| Crystal | Space group | Functional | Volume per atom [Å³ per atom] |
|---|---|---|---|
| CdReF$_{6}$ | R-3 | r²SCAN | 14.6 |
| Ac5O4(SeO3)2Cl3 | C2/m | r²SCAN | 19.2 |